Ca2RhAs2 (space group C2/m, No. 12) by r²SCAN -> B_0 62 GPa